{"formula": "bcc Mo(110) / 4 atomic planes of Mo2N (fcc metal with ordered N in half of its octahedral holes)(001) / bcc Mo(110) junction", "case": "listed from the bottom up, matched at 8:3:8 surface cells, strained by up to 3.2%, each crystal's close-packed rows turned from the last one's by 8° then 8°", "xc": "r²SCAN", "remark": "this method missed its lab check; an idealized interface; a layer is distorted or partly rebuilt; a lower structure may exist", "W_adh (Mo2N/upper Mo) [J/m2]": 4.19}
{"formula": "fcc Cu(111) / Si-terminated fluorite CoSi2(111) junction", "case": "listed from the bottom up, matched at 9:4 surface cells, strained by up to 0.5%, close-packed rows parallel", "xc": "RPBE", "remark": "the same calculation in r2SCAN missed its lab check; an idealized interface", "work of adhesion between lower Cu and upper CoSi2 [J/m2]": 1.95}
{"formula": "hcp Ru(0001) / L12 Al3Zr(111) junction", "case": "listed from the bottom up, matched at 13:3 surface cells, strained by up to 1.3%, each crystal's close-packed rows turned from the last one's by 16°", "xc": "RPBE", "remark": "the same calculation in r2SCAN missed its lab check; an idealized interface", "work of adhesion between lower Ru and upper Al3Zr [J/m2]": 3.16}
{"formula": "Ir(111)/IrAl(110) interface (fcc/CsCl structure)", "case": "listed from the bottom up, matched at 15:8 surface cells, strained by up to 1.9%, close-packed rows parallel", "xc": "RPBE", "remark": "the same calculation in r2SCAN missed its lab check; an idealized interface", "work of adhesion between lower Ir and upper IrAl [J/m2]": 3.38}